First-principles data

Q: What does r2SCAN give for Cr4Ir5Zn (space group P4/mmm, no. 123)?
A: The EFG tensor eigenvalue V_zz for Zn is -1.17 ×10²¹ V/m², the asymmetry parameter of the electric field gradient at Zn is 0.00, the magnitude of the Zn quadrupole coupling constant is 3.44 MHz and the max. NQR freq. (Zn) is 1.03 MHz.

Q: What does r2SCAN give for Ca2Pt3AgZn4 (space group P-4m2, no. 115) (remark: metallic, and in good metals electrons carry most of the heat)?
A: The K/G is 4.27, the longitudinal elastic wave velocity (v_l) is 3.72 km/s, the shear-wave speed c_s is 1.57 km/s, the average sound speed v_avg is 1.78 km/s, the Debye temperature T_D is 199 K and the glass limit of κ_lat is 0.54 W/m·K.

Task: estimate the r2SCAN result for Ce3NiPt2InSn2 (space group Amm2, no. 38).
Answer: occupation n_5s per Sn atom 1.3, E_F-referenced center of mass of the occupied Sn 5s partial DOS -7.60 eV, occupation n_5p per Sn atom 2.7 and E_F-referenced center of mass of the occupied Sn 5p partial DOS -2.78 eV

Q: What does r2SCAN give for BaCu4As3 (space group P4/mmm)?
A: The heat of formation is -0.4 eV atom⁻¹.

Task: estimate the r2SCAN result for Zr4NbNi5Sn5 (space group R3m, no. 160).
Answer: mean Zr Bader volume 15.0 Å³, mean Nb Bader volume 16.4 Å³, mean Ni Bader volume 16.9 Å³ and mean Sn Bader volume 24.1 Å³

Task: estimate the r2SCAN+rVV10 shifted to the HSE06 gap result for Al2SbSe4 (space group P4/nnc, no. 126).
Answer: static refractive index n(0) 2.79, electronic dielectric constant 7.80, refractive index at 589 nm 3.13, long-wavelength birefringence 0.298, birefringence at 589 nm 0.465 and constringence 5.3

Q: What does r2SCAN+U give for Ca2CrO4 (space group Pna2_1, no. 33)?
A: The hole effective mass along the b axis is 6.2 m_e and the hole effective mass along c is 26 m_e.

Q: What does r2SCAN give for Sr2YAu4Ga3 (space group P-4m2, no. 115)?
A: The CIELAB lightness L* is 83, the CIELAB red-green coordinate a* is -1, the yellowness (b*) is 2 and the chroma C* is 2.